DFT results

crystal	system	functional	result
SiCl4 adsorbed on Si-terminated tetragonal WSi2(112) precovered with 4.8 CH3 per nm²	1.24 nm² cell	rev-vdW-DF2	Cl–Si bond length in the adsorbate 2.04 Å
Si2Cl6 adsorbate on the Si-terminated (111) surface of CoSi2 precovered with 2.7 C₂H₅C₅H₄ per nm²	cell cross-section 1.49 nm^2	rev-vdW-DF2	Cl–Si bond length in the adsorbate 2.05 Å; intra-adsorbate Si–Si bond length 2.35 Å